Computed values

| crystal | functional | energy referenced to the starting point [eV] |
|---|---|---|
| Si: silicon with 1 B added and 4 Si removed, in charge state −2, structure 88e79d | r²SCAN | -0.70 |
| HfO2: the (−111) surface of monoclinic HfO2 with 2 F and 2 H added, and 1 O removed, structure 748ee1 | PBEsol | -2.32 |
| SiC: 4H-SiC with 2 C added, structure f4bc42 | PBEsol | -4.77 |
| ZrO2: monoclinic ZrO2 with 1 Nb added, and 1 O and 1 Zr removed, in charge state +1, structure f4568c | PBEsol | 0.00 |
| GaN: GaN with 1 C, 1 Mg and 1 H added, and 1 Ga and 2 N removed, structure 17f559 | PBEsol | 0.63 |
| SiO2: α-quartz with 1 F and 2 H added, in charge state −1, structure ededdf | PBEsol | -1.13 |
| TiN: the TiN(001) surface with 1 Al and 2 H added, structure 08f86a | PBEsol | -7.21 |
| InP: the InP(110) surface with 2 O and 1 S added, structure c39dc3 | PBEsol | -3.01 |
| MoS2: monolayer MoS2 with 2 C and 1 O added, and 2 S removed, structure 21f6d3 | PBEsol | 0.77 |
| AlN: AlN with 2 C and 1 H added, structure 9d6d98 | r²SCAN | -4.71 |